First-principles data

When Sr-substituted rocksalt CaO (2 Sr_Ca per 16-f.u. cell) (one quasi-random cell, stress-free, space group Fmmm) is calculated with r2SCAN+rVV10 (remark: not checked against measurements), the effective coordination number of Ca is 6, the largest deviation of Ca from its ideal lattice site is 0.04 Å and the largest deviation of O from its ideal lattice site is 0.10 Å.